Q: What does r2SCAN ΔSCF on r2SCAN+rVV10 geometries give for an F atom (in HF, which has no bond to the surface; bonded to H; donating an H bond to F) of reacted F2 (split into HF (with H from the slab, with no bond to the surface) and F (on Ru)) on Ru(0001) with one fcc-bound H atom per top-layer Ru atom (surface coverage 0.99 nm⁻²) (remark: not checked against measurements; other products may be lower)?
A: The core-level F 1s binding-energy shift (relative to F bonded to F in gaseous F2, after adding the adsorbate-free surface's work function) is -6.34 eV, the initial-state part of the F 1s shift (relative to F bonded to F in gaseous F2, after adding the adsorbate-free surface's work function) is -4.37 eV and the final-state (screening) part of the F 1s shift (relative to F bonded to F in gaseous F2, after adding the adsorbate-free surface's work function) is -1.97 eV.

Task: estimate the LAK on r2SCAN geometries result for an O atom (bonded to 2 In and 1 Ga at 1.88 to 2.18 Å) in a-InGaZnO (In:Ga:Zn = 2:2:1) (quenched sample no. 3, free of defects) (remark: such values missed their lab check; a learned potential made the glass).
Answer: quadrupole coupling C_Q of ¹⁷O 4.07 MHz

Q: What does r2SCAN+rVV10 give for H2S on pristine β-Mo2N-type tetragonal W2N(001) (undissociated, 0.68 molecules/nm²) (remark: the clean slab may have lower forms; the surface is metastable, as it has a lower form; at best metastable, as a reacted form is lower in r2SCAN+rVV10; a bond of the surface opens)?
A: The net Bader charge on the adsorbate is 0.02 e and the work function change on adsorption is -0.22 eV.

Task: estimate the PBEsol ΔSCF on r2SCAN+rVV10 geometries result for a Cl atom (bonded to B, and to Al of the surface; one of 2 alike) of intact adsorbed BCl3 on bare, unpassivated (0001) surface of the α polymorph of Al2O3 (surface coverage 0.73 nm⁻²) (remark: not checked against measurements; at best metastable, as a reacted form is lower; a bond of the surface opens).
Answer: core-level Cl 2p3/2 binding-energy shift (relative to Cl bonded to B in gaseous BCl3) -1.29 eV